DFT results

According to LDA, SrCaRuH₆ in F4̄3m, no. 216 has an average electron effective mass of 0.68 m₀.

At the PBEsol level, RbCuGeF6 in P312 shows an average electron effective mass of 0.68 m₀.

At the r²SCAN level, CsSrBiBr₆ in P3̄1c, no. 163 shows an average electron effective mass of 2.48 m₀.

According to LDA, Ca2HgO3 in Immm has an average electron effective mass of 0.31 m₀.

At the rev-vdW-DF2 level, Mo₂O₂ICl₇ in P1, no. 1 (under an applied pressure of 1 GPa) shows an average electron effective mass of 1.21 m₀.

At the r²SCAN+rVV10 level, InGaAl₅P₇ in R3m, no. 160 (+2% biaxial strain parallel to (0001)) shows an average electron effective mass of 0.35 m₀.

At the vdW-DF-C09 level, YBiC₃N₆ in Cm, no. 8 (remark: doubtful) shows an average electron effective mass of 0.80 m₀.

According to TASK, Pb₂MgZnTe₄ in Pm, no. 6 has an average electron effective mass of 0.57 m₀.